[PET-MAD-S 1.6 (machine-learned potential)] CsMgIrCl6 (space group P312): elastic constant C44 = 7.94 GPa, Poisson's ratio (Hill average) = 0.297, longitudinal speed of sound in a polycrystal = 3.075 km/s, transverse speed of sound in a polycrystal = 1.651 km/s, elastic Debye temperature = 176.4 K
[MACE-MPA-0 (machine-learned potential)] CeMnFeGe2 (space group I-4m2): elastic constant C44 = 63.64 GPa, Poisson's ratio (Hill average) = 0.273, longitudinal speed of sound in a polycrystal = 4.535 km/s, transverse speed of sound in a polycrystal = 2.534 km/s, elastic Debye temperature = 325.8 K